DFT results

According to vdW-DF-cx, monoclinic Sr<sub>2</sub>ScNbO<sub>6</sub> [#12] (remark: doubtful) has a hole mass (harmonic mean over directions) of 2.064 m_e. According to r²SCAN, orthorhombic K<sub>2</sub>PdPt<sub>2</sub>Te<sub>4</sub> [#69] has a hole mass (harmonic mean over directions) of 0.534 m_e.